At the harmonic transition-state theory on RPBE//rev-vdW-DF2 level, SiH2Cl2* scission to SiHCl2* + H* on Si-terminated IrSi (011) (axis convention b < a < c) precovered by 19.1 Ir nm⁻² (simulation cell of 1.57 nm² in the surface plane) (remark: the surface itself rearranges; it may split as it lands; the saddle is mainly another motion than the bond's breaking; the reactant is unbound in this method, so this means little) shows a decadic logarithm of the forward rate coefficient in s⁻¹ at 200 °C of 10.1, a decadic logarithm of the forward rate coefficient in s⁻¹ at 300 °C of 10.4 and a decadic logarithm of the forward rate coefficient in s⁻¹ at 400 °C of 10.7. According to harmonic transition-state theory on r2SCAN+rVV10//rev-vdW-DF2, the reaction Al(dmap)(CH3)2* → Al(CH3)2* + dmap* on Al/Cu-terminated θ-CuAl2(101) (dmap: 1-dimethylamino-2-propoxide) (remark: the same calculation in rev-vdW-DF2 missed its lab check on barriers; DFT didn't follow the whole path) has a decadic logarithm of the forward rate coefficient in s⁻¹ at 200 °C of 2.9, a decadic logarithm of the forward rate coefficient in s⁻¹ at 300 °C of 4.6, a decadic logarithm of the forward rate coefficient in s⁻¹ at 400 °C of 5.8, a log10 of the backward rate constant in site⁻¹ s⁻¹ at 300 °C and unit coverages of 5.4 and a base-10 logarithm of the reactive sticking coefficient at 300 °C of -0.1. According to harmonic transition-state theory on r2SCAN+rVV10//rev-vdW-DF2, the reaction BF* → B* + F* on Rh(100) (remark: the same calculation in rev-vdW-DF2 missed its lab check on barriers) has a decadic logarithm of the forward rate coefficient in s⁻¹ at 200 °C of -4.6, a decadic logarithm of the forward rate coefficient in s⁻¹ at 300 °C of -1.6, a decadic logarithm of the forward rate coefficient in s⁻¹ at 400 °C of 0.6 and a log10 of the backward rate constant in site⁻¹ s⁻¹ at 300 °C and unit coverages of 5.2. According to harmonic transition-state theory on optB88-vdW//rev-vdW-DF2, the reaction IrCl(CO)3* + O* → IrCl(CO)2* + CO2* on Ir(111) precovered with 7.8 O per nm² (1.03 nm² cell) (remark: the same calculation in rev-vdW-DF2 missed its lab check on clean surfaces' barriers; the barrier may be too high, as the path starts above the reactants' lowest state; the layer rearranges into a higher form than its reference, and a lower one may exist; the barrier may be too low, as DFT didn't follow the whole path; a lower path may have been missed; DFT didn't follow the whole path; may be too fast, as any rise to the separated fragments isn't counted) has a log10 k_fwd (s⁻¹ per site, unit coverages) at 200 °C of 1.5, a log10 k_fwd (s⁻¹ per site, unit coverages) at 300 °C of 3.6 and a log10 k_fwd (s⁻¹ per site, unit coverages) at 400 °C of 5.0. At the harmonic transition-state theory on RPBE//rev-vdW-DF2 level, the reaction AlH3(N(CH3)3)* → AlH3* + N(CH3)3* on Al/Ni-terminated NiAl(110) precovered with 3.0 Me-amd per nm² (1.64 nm² cell, Me-amd: N,N'-dimethylacetamidinate) (remark: getting through the layer probably has a higher barrier; may be too fast, as any rise to the separated fragments isn't counted; the reactant is unbound in this method, so this means little) shows a decadic logarithm of the forward rate coefficient in s⁻¹ at 200 °C of -17.9, a decadic logarithm of the forward rate coefficient in s⁻¹ at 300 °C of -13.0 and a decadic logarithm of the forward rate coefficient in s⁻¹ at 400 °C of -9.5. According to harmonic transition-state theory on r2SCAN+rVV10//rev-vdW-DF2, the surface step H2* → 2 H* over Al-terminated RuAl(100) carrying 14.9 Al per nm² (simulation cell of 1.07 nm² in the surface plane) (remark: the same calculation in rev-vdW-DF2 missed its lab check on clean surfaces' barriers; the layer is metastable) has a decadic logarithm of the forward rate coefficient in s⁻¹ at 200 °C of 6.0, a decadic logarithm of the forward rate coefficient in s⁻¹ at 300 °C of 6.7, a decadic logarithm of the forward rate coefficient in s⁻¹ at 400 °C of 7.1, a log10 of the backward rate constant in site⁻¹ s⁻¹ at 300 °C and unit coverages of 4.8 and a base-10 logarithm of the reactive sticking coefficient at 300 °C of -4.7. According to harmonic transition-state theory on optB88-vdW//rev-vdW-DF2, the reaction Hf(cyclo[CCHCHCHCH])Cp(NH)Cl* → Hf(cyclo[CCHCHCHCH])Cp(NH)* + Cl* on Hf/N-terminated HfN(100) (remark: the same calculation in rev-vdW-DF2 missed its lab check on barriers) has a decadic logarithm of the forward rate coefficient in s⁻¹ at 200 °C of 1.5, a decadic logarithm of the forward rate coefficient in s⁻¹ at 300 °C of 3.3, a decadic logarithm of the forward rate coefficient in s⁻¹ at 400 °C of 4.6 and a log10 of the backward rate constant in site⁻¹ s⁻¹ at 300 °C and unit coverages of -1.0. At the harmonic transition-state theory on rev-vdW-DF2 level, the loss of one F atom from adsorbed MoOF4 to the Mo(110) surface, leaving MoOF3* and F*, at a NH precoverage of 10.7 per nm² (simulation cell of 1.12 nm² in the surface plane) (remark: this method missed its lab check on clean surfaces' barriers; the barrier may be too high, as the path starts above the reactants' lowest state; the layer rearranges into a higher form than its reference, and a lower one may exist; may be too fast, as any rise to the separated fragments isn't counted) shows a decadic logarithm of the forward rate coefficient in s⁻¹ at 200 °C of 5.5, a decadic logarithm of the forward rate coefficient in s⁻¹ at 300 °C of 6.7, a decadic logarithm of the forward rate coefficient in s⁻¹ at 400 °C of 7.6 and a log10 of the reactive sticking probability at 300 °C, assuming no blocking by the layer of 0.0.